DFT results

r²SCAN ΔSCF on r²SCAN+rVV10 geometries predicts that a surface Al atom (bonded to 4 O; 3.0 Å below the adsorbate-free surface's top heavy atom) beside reacted Hf(NEtMe)4 (turned into C12H33HfN4 (with H from the slab, on O)) on a-Al2O3 with OH coverage of 7.2 nm⁻² (adsorption density 0.45 nm⁻²) (remark: its lab check passed, but had no case like this; one small patch, and a learned potential made the glass; the surface is metastable, as it has a lower form; its calibration, in a metal, may not carry over; other products may be lower) has an Al 2p3/2 core-electron binding energy (CEBE) from the adsorbate-free substrate's vacuum level on a scale anchored to one measured line of 79.30 eV.